Calculated properties

orthorhombic Fe₂MnGe₃ in #65 was studied in r²SCAN, where its density of electronic states g(E) within roughly 0.2 eV on either side of the Fermi level equals 0.512 states/eV per atom, its spin polarization near EF equals 29.78 %, its shear modulus (VRH average) equals 72.05 GPa, its E_VRH equals 178.9 GPa, its highest spin magnetic moment among all atomic sites equals 2.730 Bohr magnetons and its ν (Hill average) equals 0.241. Within PBEsol+SOC, FeB-type MnB in #62 (uniaxially strained by +1.5% along [010]) is found to have a density of electronic states g(E) within roughly 0.2 eV on either side of the Fermi level of 0.590 states/eV per atom, a highest spin magnetic moment among all atomic sites of 1.819 Bohr magnetons and a maximum absolute local orbital moment of 0.014 Bohr magnetons. Within BEEF-vdW, monoclinic Bi₅AlHg₂ in #8 is found to have a density of electronic states g(E) within roughly 0.2 eV on either side of the Fermi level of 0.424 states/eV per atom. Within rMS-RPBEl, rhombohedral Au₂Mg₂SrSi₂ in #166 is found to have a density of electronic states g(E) within roughly 0.2 eV on either side of the Fermi level of 0.204 states/eV per atom. tetragonal YC2 in I4/mmm (-1% uniaxial strain along [110]) was studied in TM, where its density of electronic states g(E) within roughly 0.2 eV on either side of the Fermi level equals 0.257 states/eV per atom and its average vF equals 9.221 10⁵ m/s. monoclinic Al₅N₂As₂Sb in #8 was studied in GGA-PBEsol, where its density of electronic states g(E) within roughly 0.2 eV on either side of the Fermi level equals 0.126 states/eV per atom. Within HSEsol, hexagonal AsS₂ in #194 is found to have a density of electronic states g(E) within roughly 0.2 eV on either side of the Fermi level of 0.451 states/eV per atom. Within r²SCAN, rhombohedral Cr₂VHf₂N₅ in #160 (remark: doubtful) is found to have a density of electronic states g(E) within roughly 0.2 eV on either side of the Fermi level of 0.315 states/eV per atom, a spin polarization near EF of -84.94 % and a highest spin magnetic moment among all atomic sites of 2.313 Bohr magnetons. Within r²SCAN, cubic NiLaO₃ in #221 (remark: doubtful) is found to have a density of electronic states g(E) within roughly 0.2 eV on either side of the Fermi level of 0.235 states/eV per atom. trigonal MnSeTe in #156 was studied in r²SCAN, where its density of electronic states g(E) within roughly 0.2 eV on either side of the Fermi level equals 0.359 states/eV per atom, its average vF equals 5.150 10⁵ m/s, its spin polarization near EF equals 64.06 % and its highest spin magnetic moment among all atomic sites equals 3.598 Bohr magnetons. Co2AgNi2Al5 in Amm2 was studied in r²SCAN, where its density of electronic states g(E) within roughly 0.2 eV on either side of the Fermi level equals 0.362 states/eV per atom, its spin polarization near EF equals -3.19 % and its highest spin magnetic moment among all atomic sites equals 0.943 Bohr magnetons. tetragonal CuRh₈ in #139 (under 16 GPa) was studied in LDA, where its density of electronic states g(E) within roughly 0.2 eV on either side of the Fermi level equals 1.560 states/eV per atom. hexagonal Pt₃Ge in #194 (using the Ni₃Ge cell parameters) was studied in HSE, where its density of electronic states g(E) within roughly 0.2 eV on either side of the Fermi level equals 0.318 states/eV per atom. Within r²SCAN+rVV10, Sc5GaTe4 in I4/m (at 2 GPa) is found to have a density of electronic states g(E) within roughly 0.2 eV on either side of the Fermi level of 0.466 states/eV per atom. tetragonal AlCu₄Y₅ in #123 (using the Sc₅Cu₄Al cell parameters) was studied in HSE, where its density of electronic states g(E) within roughly 0.2 eV on either side of the Fermi level equals 0.369 states/eV per atom. Zr2Si in I4/mcm was studied in LAK, where its density of electronic states g(E) within roughly 0.2 eV on either side of the Fermi level equals 0.431 states/eV per atom.